First-principles data

1. 4H-SiC (space group P63mc), Ti on Si's site next to interstitial N, 4H polytype, charge +2, spin 1/2, on the quasi-cubic site of Si, about Cs symmetry, nucleus: Si with 1 N at 1.83 Å and 3 C at 1.83 to 1.88 Å, 1.83 Å from the atom with the most spin: DD-PBE0 on HSE06 geometries integrated spin magnetization in the atom's Voronoi volume 0.001 electrons
2. amorphous In-Ga mixed oxide with a molar In-to-Ga ratio of 3:1, O atom (neighbours In at 2.12 Å (which has 5 O), In at 2.16 Å (5 O), In at 2.27 Å (5 O), In at 2.34 Å (4 O); 3.14 Å from the defect) at an O vacancy with one H 2.3 Å away (charge -1; as H on metal; the missing O was bonded to 4 In; the metals nearest to the vacant site are Ga at 1.6 Å, In at 2.2 Å, In at 2.3 Å, In at 2.6 Å and In at 3.7 Å): r²SCAN (remark: not checked against measurements; a learned potential made the glass; it may ionize in a larger cell; metals trap two of the electrons, and in HSE06 such forms are almost never as stable as charge +1; without the cell's charged background, about 0.2 eV higher per unit of positive charge; with the core hole its sign may differ) initial-state O 1s core-level binding energy shift relative to the O average in the defect-free film 0.30 eV, defect-induced initial-state shift in the O 1s binding energy of the same atom 0.45 eV
3. hydroxylated monoclinic HfO2(-111), with 2.3 terminal OH and 2.3 bridging OH per nm², S atom (bonded to 2 O, and to O of the surface) of intact adsorbed SO2, coverage 0.76 per nm²: r2SCAN ΔSCF on r2SCAN+rVV10 geometries (remark: not checked against measurements; less sure, as electrons probably drifted into a level that the hole pulls down) S 2p3/2 XPS peak shift in binding energy, referenced to S with 2 bonded O neighbours in SO2 vapour -2.28 eV, S 2p3/2 BE shift due to final-state effects, referenced to S with 2 bonded O neighbors in SO2 vapor -2.23 eV
4. Ga-doped Σ17(410)[001] symmetric tilt grain boundary in fcc Cu, solute concentration at the boundary of 1 atom/0.79 nm²: r²SCAN (remark: only its sign was checked against measurements) effect of solute on work of separation, per solute atom, Rice-Wang (positive = cohesion-enhancing, negative = embrittling), ground-state solute site on either fracture surface -0.32 eV, Δ(2γ_int), solute at its most stable site on either fracture surface -0.06 J/m²
5. a single Mo adatom on Ir(111) with a quarter monolayer of C: GGA-PBEsol (remark: the same calculation in r2SCAN+rVV10 missed its lab check on metal adatoms; the added element's arrangement is assumed) adsorption energy relative to the free atom (negative = bound) -7.761 eV
6. gas-phase insertion reaction of SiCl2 with SiH(CH3)3 giving CH3SiH(CH3)SiCl2CH3: transition-state theory with Eckart tunneling on r2SCAN-D4//ωB97X-D3(BJ) (remark: the same calculation in ωB97M-V missed its lab check on rates; may be far slower at low pressure) log₁₀ of the rate coefficient in cm³ molecule⁻¹ s⁻¹ at 100 °C in the high-pressure limit -26.7, log₁₀ of the rate coefficient in cm³ molecule⁻¹ s⁻¹ at 200 °C in the high-pressure limit -24.3, log₁₀ of the rate coefficient in cm³ molecule⁻¹ s⁻¹ at 300 °C in the high-pressure limit -22.6, log₁₀ of the rate coefficient in cm³ molecule⁻¹ s⁻¹ at 400 °C in the high-pressure limit -21.5
7. reaction Ru(CH2CHCHCH2)(PhEt)* + O* → Ru(CH2CHCHCH)(PhEt)* + OH* on Ru(0001) precovered with 7.5 O per nm², 1.59 nm² cell, PhEt: ethylbenzene: rev-vdW-DF2 (remark: this method missed its lab check on clean surfaces' barriers; an adsorbate's ring lies on the surface, and has nearly left its metal; an adsorbed state may be short-lived; the barrier may be far too high, as the path may not begin at the reactant's lowest pose) activation barrier from reactants adsorbed at infinite separation 1.89 eV
8. theta-Al2O3 (space group C2/m), F on O's site next to N on O's site, charge -1, spin 1/2, on the O site with 3 Al at a mean 1.83 Å and the O site with 4 Al at a mean 1.93 Å, about C1 symmetry: PBEsol on HSE06 geometries (remark: this charge is never the stable one) total net spin on aluminum atoms 0.53 electrons, total net spin on fluorine atoms 0.07 electrons, total net spin on nitrogen atoms 0.00 electrons, total net spin on oxygen atoms 0.40 electrons
9. the aqueous cleavage of the Sn-O bond of Sn(OH)3-OSn(OH)3 (a cluster model of SnO2) by H2O2 (keeping its O-O bond), 3 further explicit waters, etchant at 1 mol/L, a path on which the metal first binds the new group: LC-ωPBE-D3(BJ)/SMD//B3LYP-D4 (remark: this method missed its lab check; includes the metal's uptake of water; the metal may hold too few waters; forms with a further bridge, which can be much lower, were left out) ΔG of the second intermediate vs. separated reactants (bond intact, new ligand other than H2O on the metal, 25 °C) -70.2 kJ/mol, free energy of the third transition state (Sn-O bond breaking) with respect to the isolated reactants at 25 °C -32.9 kJ/mol, Gibbs free energy change from the separated reactants to the product complex at 25 °C -45.8 kJ/mol
10. Pt(111)/w-Al0.67Sc0.33N(0001)/Pt(111) capacitor in short circuit, 8 cation planes thick, ordered alloy with zigzag chains of the rarer cation, fcc Pt strained to fit the film, abrupt single-domain model, polarized from bottom to top, with one added H atom in the layer of cation plane 4 from the bottom, one per 55 Å², neutral cell, planes counted from the interface that the polarization points away from: r2SCAN+rVV10 (remark: not checked against measurements) defect-induced band-edge shift in cation plane 1 (referenced to EF) -0.22 eV, defect-induced band-edge shift in cation plane 2 (referenced to EF) -0.38 eV, defect-induced band-edge shift in cation plane 3 (referenced to EF) -0.52 eV, defect-induced band-edge shift in cation plane 4 (referenced to EF) -0.87 eV, defect-induced band-edge shift in cation plane 5 (referenced to EF) -0.62 eV, defect-induced band-edge shift in cation plane 6 (referenced to EF) -0.46 eV
11. adsorbate-free β-Ga2O3(010), surface Ga atom (bonded to 3 O, and to N of the adsorbate; level with the adsorbate-free surface's top heavy atom; one of 2 alike) beside the adsorbed product of the step Hf(NMe2)4 → Hf(NMe2)3* + NMe2*, adsorbed at a surface density of 0.73 × 10¹⁴ per cm²: HSE06 ΔSCF on r2SCAN+rVV10 geometries (remark: its lab check passed, but had no case like this; the surface is metastable, as it has a lower form; its calibration, in a metal, may not carry over; the product may have lower forms) Ga 2p3/2 binding energy (referenced to the vacuum level of the adsorbate-free surface, calibrated to one measured line) 1122.83 eV
12. Si vacancy with added H near the interface of nitrided SiO2 on 4H-SiC(11-20), d = 2.2 Å into 4H-SiC from interface 1: HSE06 (remark: one site in one model; the passivant doesn't stay bonded at the defect; the defect moves or rebonds away from this site; includes a wider rearrangement of the stack; its depth differs with its charge; a broken-symmetry spin state; this method missed its lab check) defect level (+2/0) above EV of 4H-SiC 0.94 eV